{"formula": "InAl3P4", "sg": "P-43m, no. 215", "case": "bismuth-for-phosphorus substitution, ordered phase of the alloy", "xc": "DD-RSH-CAM", "closest bismuth–aluminum distance, charge state +1 [Å]": 2.67, "off-centre displacement of the Bi atom at charge +1 [Å]": 0.08, "closest bismuth–aluminum distance, charge state 0 [Å]": 2.63, "off-centre displacement of the Bi atom at charge 0 [Å]": 0.02}